Simulation summary

The reaction Sc* + F* + SiCl4(g) → ScCl* + SiFCl3(g) at a top Sc atom (originally bonded to 5 F) on ScF3(100) at its fivefold site (1.62 nm² cell) was studied in r²SCAN+rVV10 (remark: not checked against measurements), where its reaction energy of ligand uptake equals -0.50 eV.
an isolated pair of neutral Si and Ca atoms (lowest electronic state found, spin-unrestricted) was studied in scalar-relativistic r²SCAN, where its net number of unpaired electrons at 1.6 Å equals 0.00, its net number of unpaired electrons at 1.8 Å equals 0.00 and its net number of unpaired electrons at 2 Å equals 2.
A Si dangling bond (backed by three Si, a model of the Pb1 centre) near the interface of Si4O5N2 on Si(001) (1.0 Å into the Si from interface 2, total charge 0, reaction: Si-H + H′2 → Si-H′ + HH′) was studied in HSE06 + transition-state theory with a kT/h prefactor (remark: one path at one site in one model; this method missed its lab check), where its log10 of the zero-point-energy-corrected forward reaction frequency in Hz (s⁻¹) at 125 °C equals -27.4, its log10 of the zero-point-energy-corrected forward reaction frequency in Hz (s⁻¹) at 400 °C equals -10.7, its base-10 logarithm of the reverse rate constant (s⁻¹) including zero-point energy at 125 °C equals -27.5 and its base-10 logarithm of the reverse rate constant (s⁻¹) including zero-point energy at 400 °C equals -10.7.
CH3F adsorbed on Cu(111) was studied in r²SCAN+rVV10//rev-vdW-DF2 (remark: the same calculation in rev-vdW-DF2 missed its lab check), where its adsorption energy (negative values indicate binding) equals -0.28 eV and its ΔEf (vs. CH₄(g), HF(g), H₂(g)) equals 0.93 eV.
Within RPBE on rescaled rev-vdW-DF2 geometries, Ga-doped Nb(110) (one substitutional Ga in the topmost layer) (remark: the same calculation in rev-vdW-DF2 missed its lab check on pure metals) is found to have a ΔE_sub (Ga from GaH₃(g) − 3/2 H₂(g), Nb to Nb(s)) of -2.27 eV and a ΔE_seg (this site minus the equivalent site at 4.6 Å depth) of -0.44 eV.
Within r2SCAN meta-GGA, Cl at a vacancy trap on the Al sublattice of ScAl (#221) (remark: not checked against measurements) is found to have a log₁₀(N_vac/N_host) for a trapped Cl fraction of 0.5 at T = 100 °C of -29.2, a log₁₀(N_vac/N_host) for a trapped Cl fraction of 0.5 at T = 400 °C of -16.6 and a log₁₀(N_vac/N_host) for a trapped Cl fraction of 0.5 at T = 800 °C of -10.7.
the reaction Ti(CH3CH(CH3)O)4* + H* → Ti(CH3CH(CH3)O)3* + CH3CH(CH3)OH* on Al-terminated γ-TiAl(110) was studied in harmonic transition-state theory on rev-vdW-DF2 (remark: this method missed its lab check on barriers), where its log10 k_fwd (s⁻¹ per site, unit coverages) at 200 °C equals -7.1, its log10 k_fwd (s⁻¹ per site, unit coverages) at 300 °C equals -3.2, its log10 k_fwd (s⁻¹ per site, unit coverages) at 400 °C equals -0.5 and its log10 of the reverse reaction rate per site in s⁻¹ at unit coverages and 300 °C equals 6.8.
Within r2SCAN meta-GGA, a Ga atom (neighbours O at 1.85, 1.93, 1.93, 1.98 and 2.10 Å; nearest metal Ga at 2.83 Å; 5.07 Å from the defect) at an O vacancy holding one H (charge 0; as H on metal; the missing O was bonded to 2 Ga and 1 Zn; nearest metals Ga at 1.8 Å, Ga at 2.1 Å, Zn at 2.4 Å, Ga at 3.6 Å and Ga at 3.6 Å) in amorphous Ga-Zn-O with Ga:Zn = 2:1 (remark: a learned potential made the glass; it may ionize in a larger cell; this form is never the stable one in HSE06) is found to have a s-orbital spin population in the atom's PAW sphere of 0.007 electrons, a p-orbital spin population in the atom's PAW sphere of 0.002 electrons and a net spin of d character in the atom's projector augmented-wave sphere of 0.001 electrons.
Within rev-vdW-DF2//r²SCAN+rVV10, the reaction NH2* + OctSH → C8H17S* + NH3 (OctSH = 1-octanethiol) on a-Si₃N₄ with 4.3 NH₂/nm² and 4.3 NH/nm² (simulation cell cross-section 2.33 nm²) (remark: not checked against measurements; its edge-sharing tetrahedra may be unusually reactive; one patch of a glass that a learned potential made; the slab has a lower form) is found to have an E(adsorbed products) − E(separated reactants) of -0.92 eV, an overall reaction energy, separated reactants to separated products of -0.42 eV and a gaseous product desorption energy of 0.50 eV.
Within HSE06 on r²SCAN geometries, an isolated In atom dissolved in a-SiO₂ (OH:Si = 1:6) (EF at midgap) (remark: not checked against measurements; the glass is a bond-switching model) is found to have a lowest-energy charge state of 1 e.
One H2O molecule in hydrogenated amorphous silicon, with 10% H (modelled as H12Si108) (at one cell's bottleneck, centred 0.65 Å from the nearest atom of the undisturbed glass, closest contact H to H 1.57 Å) was studied in PBE0-D3(BJ) on r²SCAN+rVV10 geometries (remark: not checked against measurements; a learned potential made the glass; for the intact gas, which may also react with the glass; what the saddle joins is unconfirmed), where its permeation activation energy EP (maximum along the most favorable pathway through the glass, measured from the free gas) equals 1.32 eV and its diffusion energy barrier ΔE_diff (top of the easiest pathway through the glass, with the lowest-energy site as zero) equals 1.53 eV.
cyclo[C(CCH₂)CCCHCH]* ⟶ CH₂CC(C)CHCHC* on NiSi(111) with mixed Ni/Si termination was studied in optB88-vdW//rev-vdW-DF2 (remark: not checked against measurements), where its ΔE_rxn (species adsorbed separately) equals 1.12 eV.
Within RPBE on r²SCAN+rVV10 geometries, Co single atom + V_Se(top) + V_Se(bottom), nearest pair, in free-standing 1T-HfSe₂ monolayer (remark: not checked against measurements; the empty opening is metastable; leaving the opening costs more) is found to have a ΔE‡ for passage through the sheet, relative to the landing site of 1.35 eV.
Within RPBE ΔSCF on r²SCAN+rVV10 geometries, a surface Ru atom (bonded to 9 Ru, and to C of the adsorbate; level with the adsorbate-free surface's top heavy atom; one of 3 alike) beside the adsorbed product of the step Ru(dmbd)(CO)3 → Ru(dmbd)(CO)2* + CO* (dmbd = 2,3-dimethylbutadiene) on bare Ru(0001) (coverage 0.99 per nm²) (remark: its lab check passed, but had no case like this; the product may have lower forms) is found to have a Ru 3d5/2 core-level binding energy (CLBE, Fermi-level reference, aligned to one measured peak) of 279.60 eV and a Ru 3d5/2 core-level shift with respect to the substrate line of -0.39 eV.
An O atom (bonded to 2 Si at 1.59 to 1.63 Å with an angle of 132°; 4.3 Å from the defect's centre; 0.9 Å into the amorphous SiO2 from the interface) at an O vacancy (charge -1; spin moment 1 μB; 2.7 Å into the amorphous SiO2 from the interface) in a stack of SiO₂-on-Si₃N₄ structure was studied in HSE06 hybrid DFT (remark: one small model of the interface), where its IAO-derived net atomic charge q(O) in the ground state equals -0.92 e.
Within HSE06 hybrid DFT, Se monovacancy in a free-standing InSe monolayer (remark: not checked against measurements) is found to have a formation energy in the neutral charge state (μ_Se from bulk Se) of 2.51 eV, an E_f (q = 0, In-rich) of 1.22 eV and an E_f (q = 0, Se-rich) of 2.51 eV.